Simulation summary

low-density non-crystalline InGaZnO4 (mass density 4.75 g/cm³), Zn atom (bonded to 4 O; to 3 O without the defect; 3.18 Å from the defect) at an O vacancy holding one H (charge +1; as H on metal; the missing O was bonded to 1 In and 2 Ga; nearest metals In at 2.0 Å, Ga at 2.7 Å, Ga at 2.9 Å, Zn at 3.2 Å and Zn at 3.3 Å) / HSE06 on r²SCAN geometries (remark: such values missed their lab check; a learned potential made the glass; includes a lasting rearrangement of the glass) / C_Q (e²qQ/h) of ⁶⁷Zn 32.9 MHz
In-Ga-Zn oxide (amorphous, 1:3:6 metal atomic ratio), Zn atom (bonded to 5 O; to 4 O without the defect; 2.62 Å from the defect) at an O vacancy holding two H (charge 0; as two H on metals; the missing O was bonded to 1 Ga and 3 Zn; nearest metals Zn at 2.0 Å, Zn at 2.1 Å, Ga at 2.6 Å, Zn at 2.8 Å and Zn at 3.3 Å) / HSE06 on r²SCAN geometries (remark: such values missed their lab check; a learned potential made the glass) / C_Q (e²qQ/h) of ⁶⁷Zn -31.3 MHz
amorphous In-Ga-Zn oxide (In:Ga:Zn = 1:1:4), Zn atom (bonded to 4 O; 3.55 Å from the defect) at interstitial H (charge -1; as H on metal; nearest metals Zn at 1.7 Å, In at 1.9 Å, Zn at 2.5 Å, In at 2.9 Å and Zn at 3.2 Å) / DFT-r2SCAN (remark: such values missed their lab check; a learned potential made the glass; usually not the lowest form at this charge) / C_Q (e²qQ/h) of ⁶⁷Zn -34.6 MHz / quadrupolar asymmetry 0.72
amorphous oxide of In and Zn in the atomic ratio 1:3, Zn atom (bonded to 5 O; 3.44 Å from the defect) at interstitial H (charge +1; as a hydroxyl; nearest metals Zn at 2.5 Å, Zn at 2.5 Å, Zn at 2.6 Å, Zn at 2.6 Å and Zn at 2.6 Å) / LAK on r²SCAN geometries (remark: such values missed their lab check; a learned potential made the glass; includes a lasting rearrangement of the glass) / C_Q (e²qQ/h) of ⁶⁷Zn 19.0 MHz
amorphous In-Ga-Zn oxide (In:Ga:Zn = 1:3:2), Zn atom (bonded to 4 O; 3.08 Å from the defect) at an O vacancy (charge +2; the missing O was bonded to 3 Ga; nearest metals Ga at 1.7 Å, Ga at 1.9 Å, Zn at 3.1 Å, Zn at 3.3 Å and Ga at 3.4 Å) / LAK on r²SCAN geometries (remark: such values missed their lab check; a learned potential made the glass; includes a lasting rearrangement of the glass) / C_Q (e²qQ/h) of ⁶⁷Zn 24.4 MHz
amorphous oxide of In and Zn in the atomic ratio 1:2, Zn atom (bonded to 4 O at 1.95 to 2.11 Å), no defects, quench #1 / HSE06 on r²SCAN geometries (remark: such values missed their lab check; a learned potential made the glass) / C_Q (e²qQ/h) of ⁶⁷Zn 22.3 MHz
In-Ga-Zn oxide (amorphous, 1:1:2 metal atomic ratio), Zn atom (bonded to 4 O; 3.81 Å from the defect) at an O vacancy holding one H (charge -1; as H on metal; the missing O was bonded to 1 In and 2 Zn; nearest metals Zn at 1.9 Å, Zn at 2.3 Å, Zn at 2.9 Å, In at 2.9 Å and Zn at 3.3 Å) / LAK on r²SCAN geometries (remark: such values missed their lab check; a learned potential made the glass; it may ionize in a larger cell; metals trap two of the electrons, and in HSE06 such forms are almost never as stable as charge +1; includes a lasting rearrangement of the glass; the sign means little, as η is near 1) / C_Q (e²qQ/h) of ⁶⁷Zn 20.1 MHz